First-principles data

According to PBE+rVV10L, Na2AgCu3Cl6 [P31m] (remark: doubtful: it includes the strain energy of another functional's geometry) has an energy of formation of -0.86 eV/atom.
According to DFT (LDA), a sheet of PbTaPCl [P3m1] (1 layer thick) (remark: doubtful: it includes the strain energy of another functional's geometry) has an energy of formation of -0.67 eV/atom.
At the DFT-PBEsol level, CsKBr2 [R-3m] (remark: doubtful: it includes the strain energy of another functional's geometry) shows an energy of formation of -1.87 eV/atom.
According to DFT-PBEsol, alpha-potassium acid fluoride [I4/mcm] has an energy of formation of -2.33 eV/atom. Experiment gives it a formation enthalpy of -920 kJ/mol (298 K).
At the DFT (r2SCAN) level, SnGe2S5O [P1] shows an energy of formation of -0.55 eV/atom.
At the MACE-MPA-0+D3(BJ) (machine-learned potential) level, AlIn3B2P2As4 [C2] shows an energy of formation of 0.04 eV/atom.
At the rSCAN level, Cd4Te3Se [P-43m] (remark: doubtful: it includes the strain energy of another functional's geometry) shows an energy of formation of -0.59 eV/atom.
At the DFT (LDA) level, a sheet of beta-GaSe [P63/mmc] (1 layer) shows an energy of formation of -0.52 eV/atom.